Task: estimate the Boltzmann equation in r2SCAN result for AgZn2GaTe4 in I-42m (temperature: 300).
Answer: r2SCAN BTE lattice thermal conductivity at 300 K, averaged over x, y and z 4.51 W/(m K), worst-direction phonon thermal conductivity kph at 300 K (Boltzmann transport, r2SCAN) 4.31 W/(m K), max-to-min anisotropy ratio of the phonon thermal conductivity at 300 K from r²SCAN BTE calculations 1.07, r2SCAN BTE mode-averaged phonon linewidth normalized by frequency at 300 K 1.42 % and ratio of coherence conductivity κc to total lattice thermal conductivity κL at 300 K (BTE with the r2SCAN functional) 1.92 %

Task: estimate the Boltzmann equation in r2SCAN result for ordered Sn0.5Ge0.5O2 in Cmmm (temperature: 300, grain: 20).
Answer: r2SCAN BTE lattice thermal conductivity at 300 K, averaged over x, y and z 33.40 W/(m K), worst-direction phonon thermal conductivity kph at 300 K (Boltzmann transport, r2SCAN) 26.58 W/(m K), max-to-min anisotropy ratio of the phonon thermal conductivity at 300 K from r²SCAN BTE calculations 1.47, r2SCAN BTE mode-averaged phonon linewidth normalized by frequency at 300 K 1.06 %, ratio of coherence conductivity κc to total lattice thermal conductivity κL at 300 K (BTE with the r2SCAN functional) 0.80 % and r2SCAN orientationally averaged lattice thermal conductivity κ_lat for 20 nm grains at 300 K 10.4 W/(m K)

Q: What does Boltzmann equation in r2SCAN give for AgAlSi2As4 in I-4 (temperature: 300, grain: 50)?
A: The r2SCAN BTE lattice thermal conductivity at 300 K, averaged over x, y and z is 11.30 W/(m K), the worst-direction phonon thermal conductivity kph at 300 K (Boltzmann transport, r2SCAN) is 9.65 W/(m K), the max-to-min anisotropy ratio of the phonon thermal conductivity at 300 K from r²SCAN BTE calculations is 1.26, the r2SCAN BTE mode-averaged phonon linewidth normalized by frequency at 300 K is 0.66 %, the ratio of coherence conductivity κc to total lattice thermal conductivity κL at 300 K (BTE with the r2SCAN functional) is 0.71 % and the r2SCAN orientationally averaged lattice thermal conductivity κ_lat for 50 nm grains at 300 K is 3.8 W/(m K).

Q: What does Boltzmann equation in r2SCAN+rVV10 give for Re2PS4I2 in P-1 (temperature: 300)?
A: The r2SCAN BTE lattice thermal conductivity at 300 K, averaged over x, y and z is 3.08 W/(m K), the r2SCAN+vdW average phonon linewidth-to-frequency ratio at 300 K is 5.1 % and the ratio of coherence conductivity κc to total lattice thermal conductivity κL at 300 K (BTE with the r2SCAN functional) is 6.00 %.

Task: estimate the Boltzmann equation in r2SCAN result for RbHgAlSe3 in P2_1/c (temperature: 300).
Answer: r2SCAN BTE lattice thermal conductivity at 300 K, averaged over x, y and z 0.34 W/(m K), worst-direction phonon thermal conductivity kph at 300 K (Boltzmann transport, r2SCAN) 0.20 W/(m K), max-to-min anisotropy ratio of the phonon thermal conductivity at 300 K from r²SCAN BTE calculations 2.75, mean phonon Γ/ω (r2SCAN, 300 K) 4.2 % and relative coherence contribution to the lattice thermal conductivity at 300 K (r2SCAN) 30 %

Q: What does Boltzmann equation in r2SCAN give for ZnBeS2 in P-4m2 (temperature: 300)?
A: The r2SCAN BTE lattice thermal conductivity at 300 K, averaged over x, y and z is 27.66 W/(m K), the κ_lat along the lowest-conductivity axis (T = 300 K, r²SCAN) is 20.7 W/(m K), the max-to-min anisotropy ratio of the phonon thermal conductivity at 300 K from r²SCAN BTE calculations is 1.50, the r2SCAN BTE mode-averaged phonon linewidth normalized by frequency at 300 K is 0.60 % and the ratio of coherence conductivity κc to total lattice thermal conductivity κL at 300 K (BTE with the r2SCAN functional) is 0.00 %.

Task: estimate the Boltzmann equation in r2SCAN+rVV10 result for K2NaAl3Sn15 in P1 (temperature: 300).
Answer: r2SCAN BTE lattice thermal conductivity at 300 K, averaged over x, y and z 0.58 W/(m K), worst-direction phonon thermal conductivity kph at 300 K (Boltzmann transport, r2SCAN) 0.52 W/(m K), max-to-min anisotropy ratio of the phonon thermal conductivity at 300 K from r²SCAN BTE calculations 1.32 and r2SCAN BTE mode-averaged phonon linewidth normalized by frequency at 300 K 4.23 %

Task: estimate the Boltzmann equation in r2SCAN result for Ag2GaAlTe4 in I-4 (temperature: 300).
Answer: r2SCAN BTE lattice thermal conductivity at 300 K, averaged over x, y and z 1.66 W/(m K), worst-direction phonon thermal conductivity kph at 300 K (Boltzmann transport, r2SCAN) 1.61 W/(m K), max-to-min anisotropy ratio of the phonon thermal conductivity at 300 K from r²SCAN BTE calculations 1.05, r2SCAN BTE mode-averaged phonon linewidth normalized by frequency at 300 K 2.75 % and ratio of coherence conductivity κc to total lattice thermal conductivity κL at 300 K (BTE with the r2SCAN functional) 4.63 %

Q: What does Boltzmann equation in r2SCAN give for Mg3Ge2Te6 in P-31c (temperature: 300)?
A: The r2SCAN BTE lattice thermal conductivity at 300 K, averaged over x, y and z is 1.31 W/(m K), the worst-direction phonon thermal conductivity kph at 300 K (Boltzmann transport, r2SCAN) is 0.86 W/(m K), the max-to-min anisotropy ratio of the phonon thermal conductivity at 300 K from r²SCAN BTE calculations is 1.79, the mean phonon Γ/ω (r2SCAN, 300 K) is 3.5 % and the relative coherence contribution to the lattice thermal conductivity at 300 K (r2SCAN) is 13 %.

Q: What does Boltzmann equation in r2SCAN+rVV10 give for Be4GeTe5 in P3m1 (temperature: 300)?
A: The r2SCAN BTE lattice thermal conductivity at 300 K, averaged over x, y and z is 12.91 W/(m K), the minimum over directions of the lattice thermal conductivity (LTC) at 300 K using r²SCAN with a dispersion correction is 3.27 W/(m K), the maximum-to-minimum directional phonon thermal conductivity ratio at 300 K from vdW-corrected r²SCAN is 5.4, the r2SCAN+vdW average phonon linewidth-to-frequency ratio at 300 K is 0.5 % and the ratio of coherence conductivity κc to total lattice thermal conductivity κL at 300 K (BTE with the r2SCAN functional) is 0.48 %.

Q: What does Boltzmann equation in r2SCAN give for BC2As in I-42d (temperature: 300, grain: 20)?
A: The r2SCAN BTE lattice thermal conductivity at 300 K, averaged over x, y and z is 184.71 W/(m K), the worst-direction phonon thermal conductivity kph at 300 K (Boltzmann transport, r2SCAN) is 182.48 W/(m K), the max-to-min anisotropy ratio of the phonon thermal conductivity at 300 K from r²SCAN BTE calculations is 1.02, the r2SCAN BTE mode-averaged phonon linewidth normalized by frequency at 300 K is 0.10 %, the ratio of coherence conductivity κc to total lattice thermal conductivity κL at 300 K (BTE with the r2SCAN functional) is 0.00 % and the r2SCAN orientationally averaged lattice thermal conductivity κ_lat for 20 nm grains at 300 K is 13.0 W/(m K).

Task: estimate the Boltzmann equation in r2SCAN+rVV10 result for tungsten sulfoselenide (WSeS) in P-6m2 (temperature: 300).
Answer: r2SCAN BTE lattice thermal conductivity at 300 K, averaged over x, y and z 72.93 W/(m K), worst-direction phonon thermal conductivity kph at 300 K (Boltzmann transport, r2SCAN) 1.57 W/(m K), maximum-to-minimum directional phonon thermal conductivity ratio at 300 K from vdW-corrected r²SCAN 69.1, r2SCAN+vdW average phonon linewidth-to-frequency ratio at 300 K 0.2 % and ratio of coherence conductivity κc to total lattice thermal conductivity κL at 300 K (BTE with the r2SCAN functional) 0.02 %